Relaxed structures from a DFT study of these cases:
- tetrakis(tert-butoxo)hafnium adsorbed on amorphous Si3N4 with 4.3 F and 4.3 NH per nm²
- the reaction Hf(OtBu)4 → Hf(OtBu)3* + OtBu* (opening one of the surface's Si-N bonds; Hf(OtBu)4 = tetrakis(tert-butoxo)hafnium) on amorphous Si3N4 with 4.3 F and 4.3 NH per nm²
- the reaction N-H* + Hf(OtBu)4 → N-Hf(OtBu)3* + tBuOH (Hf(OtBu)4 = tetrakis(tert-butoxo)hafnium) on amorphous Si3N4 with 4.3 F and 4.3 NH per nm²
- the reaction F* + Hf(OtBu)4 → OtBu* + HfF(OtBu)3 (Hf(OtBu)4 = tetrakis(tert-butoxo)hafnium) on amorphous Si3N4 with 4.3 F and 4.3 NH per nm²

They can include metastable forms and reference structures, such as a clean host or a free molecule. Learned potentials proposed many of the starting structures, and made any amorphous part.

A slab (C16F5H54HfN41O4Si31), relaxed in r2SCAN+rVV10 with the first 39 atoms held:
152
Lattice="10.7284 0 0 0.5929 10.8538 0 0 0 32.5" pbc="T T F"
H 2.188 4.547 6
H 5.754 2.33 6.18
H 10.494 4.26 6.169
H 3.997 7.335 6.398
H 6.981 8.052 6.418
H 3.483 2.948 6.589
H 6.258 10.457 6.727
H 5.228 4.858 6.786
Si 1.007 4.578 6.898
H 1.956 8.568 7.009
H 10.335 1.802 7.178
N 3.734 6.919 7.282
Si 5.192 1.868 7.478
N 3.711 2.662 7.536
N 8.811 6.255 7.483
H 2.967 10.382 7.474
N 5.474 0.144 7.553
H 8.732 0.884 7.606
H 11.187 8.916 7.608
N 0.959 6.191 7.706
Si 7.428 7.49 7.714
N 8.138 0.096 7.828
Si 4.791 5.75 7.882
Si 2.231 7.385 7.867
N 10.335 8.554 8.019
N 1.193 3.546 8.276
Si 10.277 6.88 8.401
N 3.258 10.443 8.433
Si 10.619 2.415 8.501
N 6.178 6.616 8.522
Si 6.696 0.455 8.708
N 6.376 2.136 8.84
Si 2.89 3.427 8.774
Si 9.291 9.658 8.783
Si 8.696 4.95 8.914
N 7.897 8.588 8.904
N 9.094 3.269 8.985
N 3.942 4.813 9.137
N 2.371 7.853 9.543
Si 2.266 0.8 9.615
N 0.543 1.139 9.563
Si 3.479 9.264 9.638
Si 7.495 3.033 9.816
N 9.797 5.959 9.791
N 7.268 4.739 9.88
N 3.088 2.269 10
N 4.978 8.644 10.032
Si 6.637 8.918 10.035
Si 6.419 6.199 10.212
N 7.106 10.531 10.347
N 9.647 10.512 10.313
Si 3.922 5.099 10.826
N 3.424 10.569 10.808
Si 10.531 0.248 10.896
Si 1.949 7.079 11.118
N 7.055 7.582 11.067
N 5.006 6.294 11.237
N 2.296 5.345 11.285
N 7.787 2.447 11.42
Si 10.011 5.754 11.459
Si 8.432 10.323 11.515
Si 3.658 2.457 11.629
N 4.646 3.803 11.637
Si 4.683 7.945 11.639
N 0.966 9.671 11.619
N 10.492 4.111 11.832
N 11.091 7.053 11.763
N 4.748 1.27 12.222
Si 9.423 2.742 12.235
N 3.023 8 12.154
N 10.481 1.357 12.258
Si 1.426 4.244 12.337
Si 4.374 10.707 12.262
N 8.957 8.857 12.375
Si 6.468 1.74 12.48
N 8.672 6.005 12.504
Si 7.92 7.512 12.5
Si 10.639 8.572 12.462
N 2.207 2.712 12.562
H 4.965 4.099 12.554
N 5.269 9.271 12.621
N 7.385 0.381 12.889
Si 2.126 9.368 12.879
Si 1.272 1.402 13.208
N 2.338 -0.001 13.312
H 8.644 5.422 13.331
H 5.452 9.119 13.606
F 6.327 2.761 13.697
F 8.982 3.047 13.737
F 1.398 4.925 13.787
F 7.056 7.585 13.843
H 7.947 10.734 13.764
N 0.856 8.819 13.894
H 5.557 5.086 14.167
H 3.862 5.66 14.219
F 0.811 1.796 14.671
H 0.92 8.234 14.722
C 4.797 5.577 14.781
H 10.234 6.146 14.795
H 5.161 6.582 15.004
H 4.432 2.833 15.209
H 4.767 10.718 15.16
H 2.882 3.681 15.365
H 9.42 7.629 15.356
C 9.682 6.601 15.619
H 6.097 9.607 15.617
C 3.844 3.498 15.845
H 8.756 6.042 15.777
C 5.428 10.4 15.967
C 4.572 4.814 16.083
H 6.564 3.968 16.194
H 5.443 0.402 16.272
H 0.656 4.633 16.421
O 1.04 7.267 16.568
O 3.825 8.772 16.68
H 2.381 0.429 16.791
H 3.662 2.999 16.798
C 5.899 4.587 16.8
O 3.749 5.617 16.915
C 10.549 6.577 16.869
H 6.389 5.545 16.994
C 4.59 9.887 17.134
C 10.877 5.135 17.246
Hf 2.836 7.243 17.355
H 9.968 4.576 17.485
C 3.026 0.109 17.612
H 9.651 8.338 17.733
H 5.729 4.086 17.756
H 6.145 8.618 17.937
H 3.565 0.978 17.993
C 9.859 7.305 18.018
H 0.798 5.108 18.127
H 8.918 6.816 18.278
C 5.497 9.432 18.274
H 2.995 10.566 18.416
H 6.127 10.251 18.626
H 10.503 7.313 18.9
H 4.893 9.076 19.112
O 2.697 7.308 19.268
H 4.514 5.512 19.908
H 2.104 4.884 20.194
H 5.09 7.104 20.43
C 4.378 6.305 20.646
C 2.948 6.834 20.584
H 0.932 6.078 20.781
C 1.956 5.715 20.886
H 3.447 8.811 21.291
C 2.753 8.005 21.538
H 1.736 8.391 21.455
H 4.602 5.902 21.636
H 2.089 5.343 21.904
H 2.928 7.701 22.572

A slab (C16F5H54HfN41O4Si31), relaxed in r2SCAN+rVV10 with the first 39 atoms held:
152
Lattice="10.7284 0 0 0.5929 10.8538 0 0 0 32.5" pbc="T T F"
H 2.188 4.547 6
H 5.754 2.33 6.18
H 10.494 4.26 6.169
H 3.997 7.335 6.398
H 6.981 8.052 6.418
H 3.483 2.948 6.589
H 6.258 10.457 6.727
H 5.228 4.858 6.786
Si 1.007 4.578 6.898
H 1.956 8.568 7.009
H 10.335 1.802 7.178
N 3.734 6.919 7.282
Si 5.192 1.868 7.478
N 3.711 2.662 7.536
N 8.811 6.255 7.483
H 2.967 10.382 7.474
N 5.474 0.144 7.553
H 8.732 0.884 7.606
H 11.187 8.916 7.608
N 0.959 6.191 7.706
Si 7.428 7.49 7.714
N 8.138 0.096 7.828
Si 4.791 5.75 7.882
Si 2.231 7.385 7.867
N 10.335 8.554 8.019
N 1.193 3.546 8.276
Si 10.277 6.88 8.401
N 3.258 10.443 8.433
Si 10.619 2.415 8.501
N 6.178 6.616 8.522
Si 6.696 0.455 8.708
N 6.376 2.136 8.84
Si 2.89 3.427 8.774
Si 9.291 9.658 8.783
Si 8.696 4.95 8.914
N 7.897 8.588 8.904
N 9.094 3.269 8.985
N 3.942 4.813 9.137
N 2.371 7.853 9.543
Si 2.27 0.8 9.617
N 0.547 1.144 9.562
Si 3.48 9.264 9.64
Si 7.494 3.031 9.819
N 9.794 5.959 9.794
N 7.269 4.739 9.885
N 3.093 2.268 9.998
N 4.979 8.647 10.038
Si 6.639 8.917 10.036
Si 6.418 6.198 10.214
N 7.102 10.531 10.34
N 9.642 10.527 10.308
Si 3.924 5.096 10.825
N 3.426 10.568 10.812
Si 10.526 0.259 10.889
Si 1.952 7.071 11.107
N 7.049 7.58 11.076
N 5.002 6.296 11.235
N 2.293 5.339 11.269
N 7.785 2.442 11.423
Si 10.014 5.754 11.464
Si 8.423 10.336 11.51
Si 3.664 2.454 11.627
N 4.647 3.805 11.642
Si 4.683 7.948 11.642
N 0.962 9.678 11.603
N 10.494 4.113 11.845
N 11.097 7.054 11.751
N 3.018 7.999 12.144
N 4.746 1.266 12.222
Si 9.419 2.741 12.233
N 10.479 1.358 12.259
Si 1.436 4.24 12.331
N 8.957 8.864 12.347
Si 4.373 10.704 12.275
Si 10.632 8.575 12.427
Si 6.463 1.735 12.494
N 8.694 6.023 12.53
Si 7.929 7.522 12.502
N 2.21 2.705 12.553
H 4.981 4.095 12.556
N 5.26 9.264 12.644
N 7.362 0.366 12.89
Si 2.121 9.37 12.856
Si 1.274 1.403 13.205
N 2.922 10.845 13.317
H 8.667 5.463 13.373
H 5.419 9.095 13.634
F 6.311 2.763 13.703
F 8.965 3.035 13.731
F 1.455 4.93 13.771
H 7.908 10.704 13.762
F 7.088 7.597 13.865
N 0.835 8.817 13.87
H 4.803 5.955 13.951
H 0.925 8.149 14.621
F 0.818 1.817 14.664
H 3.038 7.483 14.688
H 4.066 4.636 14.885
C 4.782 5.462 14.926
H 9.328 0.007 15.008
H 9.863 4.778 15.011
H 5.776 5.057 15.131
H 8.096 1.261 15.282
H 10.761 6.14 15.699
H 2.246 6.3 15.727
C 3.02 7.066 15.695
C 8.806 0.593 15.767
C 10.27 5.194 15.931
C 4.383 6.471 16.001
O 5.324 7.538 16.001
O 7.809 9.653 16.051
H 7.884 3.851 16.217
H 9.546 1.215 16.274
H 0.293 4.492 16.298
O 8.31 6.437 16.442
H 2.785 7.858 16.41
Hf 7.101 7.919 16.693
H 10.306 9.095 16.781
C 8.7 10.536 16.76
C 9.17 5.425 16.953
H 6.551 1.115 17.186
C 8.351 4.156 17.156
H 3.657 4.977 17.396
C 4.373 5.802 17.372
H 8.988 3.338 17.497
C 9.743 9.697 17.499
H 5.362 5.403 17.612
C 7.278 0.513 17.736
H 7.57 4.32 17.903
H 10.448 10.336 18.036
H 4.093 6.528 18.137
H 10.392 6.783 18.111
H 9.273 9.035 18.231
H 7.913 1.185 18.317
C 9.771 5.9 18.273
H 7.331 10.715 18.424
O 6.902 8.06 18.588
H 10.391 5.118 18.717
H 8.978 6.16 18.976
H 4.501 8.58 19.537
H 5.523 10.011 19.736
H 5.454 6.276 19.951
C 6.57 8.132 19.965
C 5.327 9.005 20.111
H 7.171 6.086 20.335
H 7.968 9.744 20.348
C 6.296 6.722 20.481
H 8.642 8.125 20.584
C 7.751 8.741 20.717
H 5.024 9.077 21.157
H 6.062 6.744 21.547
H 7.532 8.806 21.784

A slab (C16F5H54HfN41O4Si31), relaxed in r2SCAN+rVV10 with the first 39 atoms held:
152
Lattice="10.7284 0 0 0.5929 10.8538 0 0 0 32.5" pbc="T T F"
H 2.188 4.547 6
H 5.754 2.33 6.18
H 10.494 4.26 6.169
H 3.997 7.335 6.398
H 6.981 8.052 6.418
H 3.483 2.948 6.589
H 6.258 10.457 6.727
H 5.228 4.858 6.786
Si 1.007 4.578 6.898
H 1.956 8.568 7.009
H 10.335 1.802 7.178
N 3.734 6.919 7.282
Si 5.192 1.868 7.478
N 3.711 2.662 7.536
N 8.811 6.255 7.483
H 2.967 10.382 7.474
N 5.474 0.144 7.553
H 8.732 0.884 7.606
H 11.187 8.916 7.608
N 0.959 6.191 7.706
Si 7.428 7.49 7.714
N 8.138 0.096 7.828
Si 4.791 5.75 7.882
Si 2.231 7.385 7.867
N 10.335 8.554 8.019
N 1.193 3.546 8.276
Si 10.277 6.88 8.401
N 3.258 10.443 8.433
Si 10.619 2.415 8.501
N 6.178 6.616 8.522
Si 6.696 0.455 8.708
N 6.376 2.136 8.84
Si 2.89 3.427 8.774
Si 9.291 9.658 8.783
Si 8.696 4.95 8.914
N 7.897 8.588 8.904
N 9.094 3.269 8.985
N 3.942 4.813 9.137
N 2.371 7.853 9.543
Si 2.268 0.8 9.617
N 0.544 1.137 9.558
Si 3.482 9.264 9.639
Si 7.496 3.033 9.812
N 9.794 5.96 9.793
N 7.268 4.739 9.88
N 3.085 2.271 10.003
N 4.98 8.641 10.032
Si 6.64 8.916 10.039
Si 6.419 6.198 10.212
N 7.106 10.531 10.347
N 9.647 10.507 10.313
Si 3.924 5.097 10.828
N 3.427 10.568 10.81
Si 10.53 0.249 10.89
Si 1.951 7.077 11.112
N 7.06 7.577 11.07
N 5.007 6.294 11.239
N 2.297 5.343 11.289
N 7.792 2.448 11.411
Si 10.014 5.753 11.462
Si 8.429 10.325 11.516
Si 3.662 2.458 11.631
N 4.65 3.804 11.637
Si 4.683 7.944 11.639
N 0.963 9.672 11.615
N 10.494 4.108 11.827
N 11.094 7.054 11.756
N 3.022 8.001 12.145
N 4.752 1.27 12.219
N 10.488 1.356 12.25
Si 9.425 2.736 12.222
Si 1.426 4.24 12.338
Si 4.377 10.709 12.27
Si 10.632 8.572 12.447
N 8.949 8.857 12.38
Si 6.471 1.749 12.477
H 4.987 4.096 12.549
N 8.698 6.015 12.533
Si 7.917 7.507 12.51
N 2.213 2.712 12.571
N 5.272 9.27 12.62
N 7.386 0.389 12.881
Si 2.127 9.367 12.866
Si 1.274 1.399 13.21
H 8.653 5.416 13.348
N 2.93 10.846 13.316
H 5.511 9.119 13.593
F 6.329 2.79 13.673
F 8.981 3.02 13.725
F 1.384 4.917 13.79
F 7.035 7.555 13.846
H 8.004 10.782 13.778
N 0.847 8.818 13.883
H 3.892 4.554 14.496
H 5.38 5.544 14.477
F 0.798 1.79 14.668
H 0.921 8.178 14.659
H 2.666 6.783 14.814
H 4.171 7.701 15.005
H 5.948 10.693 14.976
C 4.687 4.983 15.112
H 9.452 7.075 15.335
H 8.275 9.657 15.378
C 3.421 7.105 15.533
H 5.238 4.167 15.581
H 7.924 5.053 15.556
H 5.787 1.396 15.703
H 10.856 6.035 15.677
C 5.431 0.387 15.919
H 8.192 0.425 15.934
H 9.295 3.999 15.96
C 10.081 6.66 16.129
C 4.091 5.897 16.178
C 8.347 10.326 16.243
H 4.43 0.45 16.349
H 2.957 7.737 16.295
H 2.279 4.737 16.42
C 8.554 4.685 16.371
H 10.552 7.492 16.657
C 6.966 10.511 16.87
C 3.095 5.122 17.036
O 5.138 6.356 17.005
H 9.026 9.85 16.953
H 7.91 4.134 17.061
C 9.217 5.852 17.094
O 6.421 9.232 17.125
H 3.593 4.281 17.52
O 8.21 6.709 17.594
H 2.679 5.771 17.809
H 10.844 4.687 17.932
Hf 6.46 7.449 17.867
H 6.905 1.41 18.036
C 6.482 0.415 18.19
C 10.048 5.352 18.271
H 5.495 0.519 18.644
H 10.496 6.195 18.8
H 7.717 10.722 18.883
H 9.412 4.805 18.97
O 6.116 7.539 19.751
H 3.829 6.574 20.638
H 5.065 5.308 20.689
C 5.811 7.292 21.107
C 4.719 6.227 21.166
H 4.434 8.952 21.206
H 7.438 5.888 21.323
H 6.101 9.363 21.639
H 7.863 7.559 21.723
C 5.326 8.599 21.726
C 7.08 6.803 21.799
H 4.446 6.002 22.198
H 5.085 8.466 22.783
H 6.896 6.596 22.855

A slab (C16F5H54HfN41O4Si31), relaxed in r2SCAN+rVV10 with the first 39 atoms held:
152
Lattice="10.7284 0 0 0.5929 10.8538 0 0 0 32.5" pbc="T T F"
H 2.188 4.547 6
H 5.754 2.33 6.18
H 10.494 4.26 6.169
H 3.997 7.335 6.398
H 6.981 8.052 6.418
H 3.483 2.948 6.589
H 6.258 10.457 6.727
H 5.228 4.858 6.786
Si 1.007 4.578 6.898
H 1.956 8.568 7.009
H 10.335 1.802 7.178
N 3.734 6.919 7.282
Si 5.192 1.868 7.478
N 3.711 2.662 7.536
N 8.811 6.255 7.483
H 2.967 10.382 7.474
N 5.474 0.144 7.553
H 8.732 0.884 7.606
H 11.187 8.916 7.608
N 0.959 6.191 7.706
Si 7.428 7.49 7.714
N 8.138 0.096 7.828
Si 4.791 5.75 7.882
Si 2.231 7.385 7.867
N 10.335 8.554 8.019
N 1.193 3.546 8.276
Si 10.277 6.88 8.401
N 3.258 10.443 8.433
Si 10.619 2.415 8.501
N 6.178 6.616 8.522
Si 6.696 0.455 8.708
N 6.376 2.136 8.84
Si 2.89 3.427 8.774
Si 9.291 9.658 8.783
Si 8.696 4.95 8.914
N 7.897 8.588 8.904
N 9.094 3.269 8.985
N 3.942 4.813 9.137
N 2.371 7.853 9.543
Si 2.27 0.8 9.618
N 0.546 1.144 9.563
Si 3.479 9.264 9.64
Si 7.494 3.031 9.819
N 9.794 5.959 9.793
N 7.269 4.739 9.885
N 3.093 2.269 9.999
N 4.979 8.647 10.037
Si 6.638 8.917 10.036
Si 6.418 6.199 10.213
N 7.102 10.531 10.341
N 9.642 10.527 10.309
Si 3.924 5.095 10.825
N 3.426 10.568 10.813
Si 10.526 0.259 10.89
Si 1.953 7.071 11.107
N 7.049 7.581 11.075
N 5.002 6.296 11.235
N 2.294 5.339 11.271
N 7.785 2.444 11.425
Si 10.014 5.753 11.462
Si 8.423 10.335 11.511
Si 3.664 2.454 11.628
N 4.647 3.805 11.643
Si 4.684 7.948 11.641
N 0.961 9.678 11.604
N 11.096 7.053 11.748
N 10.495 4.112 11.841
N 3.019 7.999 12.143
N 4.746 1.266 12.223
Si 9.421 2.742 12.234
N 10.479 1.358 12.26
Si 1.435 4.24 12.332
N 8.956 8.862 12.347
Si 4.373 10.704 12.275
Si 10.631 8.573 12.427
Si 6.463 1.736 12.495
N 8.694 6.022 12.526
Si 7.927 7.52 12.502
N 2.21 2.706 12.555
H 4.981 4.096 12.557
N 5.26 9.264 12.644
N 7.364 0.367 12.891
Si 2.121 9.368 12.856
Si 1.274 1.402 13.207
N 2.921 10.845 13.317
H 8.647 5.447 13.357
H 5.424 9.095 13.633
F 6.313 2.762 13.705
F 8.972 3.042 13.734
F 1.445 4.929 13.772
H 7.912 10.705 13.763
F 7.081 7.587 13.86
N 0.837 8.811 13.87
H 4.821 5.955 13.961
H 0.93 8.136 14.613
F 0.82 1.815 14.667
H 3.056 7.498 14.678
H 4.081 4.635 14.891
C 4.791 5.466 14.938
H 9.903 4.935 15
H 9.951 10.756 15.007
H 5.784 5.067 15.156
H 8.171 1.198 15.293
H 2.243 6.301 15.684
C 3.017 7.069 15.679
C 8.866 0.508 15.771
H 10.764 6.208 15.878
H 7.891 3.842 16.035
C 10.262 5.244 15.98
C 4.375 6.476 16.005
O 5.313 7.546 16.016
O 7.818 9.621 16.088
H 9.634 1.107 16.264
H 0.266 4.502 16.306
H 2.764 7.853 16.397
O 8.256 6.405 16.496
Hf 7.079 7.908 16.745
H 10.295 8.976 16.789
C 8.745 10.479 16.779
C 8.308 4.074 17.017
C 9.11 5.369 16.962
H 6.651 1.11 17.22
H 8.945 3.241 17.317
H 3.631 4.984 17.393
C 4.346 5.809 17.377
C 9.771 9.611 17.509
H 5.333 5.41 17.63
H 7.49 4.161 17.737
C 7.363 0.484 17.762
H 10.512 10.228 18.021
H 4.058 6.537 18.137
H 8.027 1.135 18.336
C 9.633 5.74 18.346
H 10.224 6.657 18.296
H 9.289 8.978 18.26
H 7.404 10.705 18.457
O 6.86 8.064 18.637
H 10.264 4.943 18.746
H 8.8 5.903 19.032
H 4.471 8.672 19.567
H 5.54 10.07 19.75
H 5.341 6.342 20
C 6.52 8.158 20.011
C 5.308 9.076 20.138
H 7.044 6.098 20.412
H 7.971 9.723 20.395
C 6.19 6.764 20.537
H 8.586 8.08 20.635
C 7.718 8.729 20.765
H 5.002 9.175 21.182
H 5.941 6.807 21.599
H 7.5 8.803 21.832

A slab (C16F5H54HfN41O4Si31), relaxed in r2SCAN+rVV10 with the first 39 atoms held:
152
Lattice="10.7284 0 0 0.5929 10.8538 0 0 0 32.5" pbc="T T F"
H 2.188 4.547 6
H 5.754 2.33 6.18
H 10.494 4.26 6.169
H 3.997 7.335 6.398
H 6.981 8.052 6.418
H 3.483 2.948 6.589
H 6.258 10.457 6.727
H 5.228 4.858 6.786
Si 1.007 4.578 6.898
H 1.956 8.568 7.009
H 10.335 1.802 7.178
N 3.734 6.919 7.282
Si 5.192 1.868 7.478
N 3.711 2.662 7.536
N 8.811 6.255 7.483
H 2.967 10.382 7.474
N 5.474 0.144 7.553
H 8.732 0.884 7.606
H 11.187 8.916 7.608
N 0.959 6.191 7.706
Si 7.428 7.49 7.714
N 8.138 0.096 7.828
Si 4.791 5.75 7.882
Si 2.231 7.385 7.867
N 10.335 8.554 8.019
N 1.193 3.546 8.276
Si 10.277 6.88 8.401
N 3.258 10.443 8.433
Si 10.619 2.415 8.501
N 6.178 6.616 8.522
Si 6.696 0.455 8.708
N 6.376 2.136 8.84
Si 2.89 3.427 8.774
Si 9.291 9.658 8.783
Si 8.696 4.95 8.914
N 7.897 8.588 8.904
N 9.094 3.269 8.985
N 3.942 4.813 9.137
N 2.371 7.853 9.543
Si 2.267 0.8 9.616
N 0.542 1.139 9.564
Si 3.48 9.263 9.637
Si 7.495 3.033 9.817
N 9.797 5.958 9.793
N 7.267 4.739 9.88
N 3.088 2.269 10
N 4.977 8.641 10.029
Si 6.637 8.917 10.034
Si 6.419 6.199 10.212
N 7.103 10.531 10.344
N 9.644 10.511 10.314
Si 3.921 5.101 10.826
N 3.426 10.567 10.807
Si 10.527 0.249 10.895
Si 1.949 7.078 11.115
N 7.057 7.58 11.066
N 5.007 6.295 11.239
N 2.292 5.345 11.277
N 7.786 2.455 11.425
Si 10.013 5.754 11.462
Si 8.424 10.323 11.514
Si 3.659 2.457 11.629
N 4.642 3.808 11.643
Si 4.683 7.946 11.637
N 0.962 9.67 11.617
N 10.496 4.113 11.844
N 11.092 7.056 11.763
N 4.749 1.271 12.218
Si 9.423 2.743 12.239
N 3.023 8 12.151
N 10.479 1.356 12.259
Si 1.433 4.243 12.34
Si 4.375 10.709 12.261
N 8.949 8.858 12.38
Si 6.465 1.747 12.487
N 8.682 6.009 12.515
Si 7.917 7.509 12.502
Si 10.632 8.574 12.457
N 2.208 2.707 12.56
H 4.984 4.097 12.553
N 5.274 9.275 12.612
N 7.372 0.379 12.881
Si 2.124 9.367 12.872
Si 1.274 1.399 13.206
H 8.658 5.43 13.345
N 2.929 10.848 13.308
H 5.511 9.133 13.587
F 6.313 2.765 13.703
F 8.981 3.034 13.744
F 1.439 4.924 13.785
F 7.036 7.561 13.839
H 7.994 10.763 13.773
N 0.848 8.821 13.891
F 0.809 1.791 14.667
H 0.883 8.237 14.719
H 10.468 6.182 14.845
H 3.783 8.161 14.958
H 9.289 0.563 15.164
H 4.653 10.592 15.249
H 9.04 6.959 15.577
H 7.635 0.866 15.734
C 9.809 6.194 15.714
H 5.27 7.496 15.663
H 9.325 5.216 15.785
C 8.559 0.317 15.937
C 4.283 7.901 15.896
H 6.183 9.892 15.869
H 8.95 10.095 15.9
C 5.181 10.241 16.138
H 1.652 5.448 16.293
H 3.691 7.119 16.377
H 10.126 2.445 16.578
H 4.692 0.235 16.817
O 0.498 7.768 16.807
C 4.378 9.125 16.804
C 10.617 6.487 16.973
O 3.07 9.609 17.041
H 8.5 2.781 17.198
C 0.994 5.456 17.162
C 9.098 0.7 17.311
H 0.579 4.454 17.284
C 9.407 2.194 17.358
O 10.896 10.846 17.536
Hf 1.284 9.291 17.722
H 8.923 7.289 18.048
H 6.034 8.372 17.991
H 1.581 5.7 18.052
C 5.016 8.741 18.137
C 9.701 6.534 18.191
H 7.149 0.835 18.258
H 9.831 2.456 18.33
C 8.099 0.316 18.4
H 9.22 5.568 18.353
H 8.504 10.093 18.374
H 4.43 7.958 18.625
H 5.052 9.61 18.798
H 10.276 6.791 19.084
H 8.493 0.574 19.384
O 1.422 8.815 19.571
H 2.756 10.655 20.908
C 1.461 8.929 20.983
H 3.612 9.109 21.021
H 10.969 10.707 20.991
H 10.051 9.198 21.111
H 2.312 6.956 21.194
H 0.543 6.994 21.283
C 2.74 9.665 21.368
C 10.959 9.71 21.434
C 1.455 7.52 21.568
H 2.811 9.784 22.451
H 10.935 9.811 22.521
H 1.509 7.553 22.658

A slab (C16F5H54HfN41O4Si31), relaxed in r2SCAN+rVV10 with the first 39 atoms held:
152
Lattice="10.7284 0 0 0.5929 10.8538 0 0 0 32.5" pbc="T T F"
H 2.188 4.547 6
H 5.754 2.33 6.18
H 10.494 4.26 6.169
H 3.997 7.335 6.398
H 6.981 8.052 6.418
H 3.483 2.948 6.589
H 6.258 10.457 6.727
H 5.228 4.858 6.786
Si 1.007 4.578 6.898
H 1.956 8.568 7.009
H 10.335 1.802 7.178
N 3.734 6.919 7.282
Si 5.192 1.868 7.478
N 3.711 2.662 7.536
N 8.811 6.255 7.483
H 2.967 10.382 7.474
N 5.474 0.144 7.553
H 8.732 0.884 7.606
H 11.187 8.916 7.608
N 0.959 6.191 7.706
Si 7.428 7.49 7.714
N 8.138 0.096 7.828
Si 4.791 5.75 7.882
Si 2.231 7.385 7.867
N 10.335 8.554 8.019
N 1.193 3.546 8.276
Si 10.277 6.88 8.401
N 3.258 10.443 8.433
Si 10.619 2.415 8.501
N 6.178 6.616 8.522
Si 6.696 0.455 8.708
N 6.376 2.136 8.84
Si 2.89 3.427 8.774
Si 9.291 9.658 8.783
Si 8.696 4.95 8.914
N 7.897 8.588 8.904
N 9.094 3.269 8.985
N 3.942 4.813 9.137
N 2.371 7.853 9.543
Si 2.27 0.801 9.616
N 0.545 1.139 9.558
Si 3.482 9.264 9.637
Si 7.495 3.033 9.814
N 9.794 5.96 9.794
N 7.268 4.739 9.881
N 3.087 2.272 10.004
N 4.98 8.64 10.026
Si 6.64 8.916 10.038
Si 6.42 6.198 10.212
N 7.105 10.531 10.346
N 9.646 10.514 10.311
Si 3.923 5.097 10.828
N 3.429 10.569 10.809
Si 10.531 0.251 10.888
Si 1.951 7.075 11.112
N 7.059 7.577 11.069
N 5.006 6.294 11.236
N 2.295 5.342 11.287
N 7.787 2.45 11.417
Si 10.013 5.754 11.464
Si 8.429 10.329 11.513
Si 3.661 2.458 11.634
N 4.647 3.807 11.645
Si 4.682 7.945 11.633
N 0.966 9.672 11.606
N 10.493 4.11 11.835
N 11.094 7.055 11.756
N 3.023 8 12.144
N 4.752 1.271 12.22
N 10.487 1.355 12.25
Si 9.424 2.736 12.227
Si 1.427 4.241 12.342
Si 4.377 10.709 12.267
Si 10.634 8.575 12.441
N 8.953 8.861 12.371
Si 6.469 1.747 12.484
N 8.696 6.018 12.534
Si 7.92 7.513 12.507
N 2.211 2.711 12.57
H 4.978 4.102 12.559
N 5.271 9.27 12.609
N 7.386 0.385 12.883
Si 2.128 9.369 12.861
Si 1.272 1.398 13.21
N 2.932 10.846 13.314
H 8.661 5.43 13.358
H 5.513 9.126 13.581
F 6.32 2.768 13.698
F 8.977 3.016 13.729
F 1.396 4.92 13.793
F 7.049 7.58 13.848
H 7.995 10.768 13.775
N 0.846 8.827 13.877
H 5.284 5.824 14.308
F 0.795 1.787 14.668
H 3.925 4.722 14.659
H 0.919 8.195 14.659
H 3.901 7.878 14.91
C 4.774 5.257 15.092
H 2.526 6.777 15.1
H 6.239 9.88 15.174
H 5.444 0.799 15.257
H 9.461 7.198 15.385
H 5.476 4.525 15.497
H 7.921 5.209 15.593
H 10.873 6.134 15.585
C 3.357 7.254 15.623
H 8.661 9.992 15.746
H 9.299 4.11 15.84
C 6.009 10.723 15.831
H 8.005 0.917 15.868
C 10.135 6.74 16.116
C 4.295 6.198 16.195
H 4.999 10.587 16.222
C 8.596 4.778 16.338
H 2.969 7.896 16.418
C 8.449 10.835 16.414
O 5.418 6.859 16.74
H 10.644 7.541 16.658
H 2.721 4.887 16.903
H 7.992 4.188 17.033
C 7.029 10.728 16.967
C 9.325 5.886 17.088
H 9.174 10.796 17.228
C 3.599 5.405 17.297
H 6.212 1.982 17.422
H 0.253 4.647 17.732
H 4.283 4.661 17.712
O 8.371 6.723 17.709
O 6.906 9.507 17.661
C 6.15 1.019 17.935
Hf 6.689 7.61 17.968
H 3.282 6.071 18.102
C 10.225 5.3 18.17
H 5.15 0.91 18.358
H 10.725 6.098 18.721
H 6.875 1.009 18.751
H 9.628 4.715 18.873
O 6.084 7.308 19.766
H 7.037 4.927 20.466
H 4.56 5.293 20.534
H 8.144 6.206 20.989
H 3.898 6.821 21.136
C 6.055 6.756 21.069
C 7.181 5.733 21.19
C 4.698 6.09 21.268
H 7.214 8.378 21.896
H 5.464 8.64 21.937
C 6.25 7.895 22.065
H 7.208 5.297 22.191
H 4.615 5.659 22.267
H 6.219 7.526 23.092
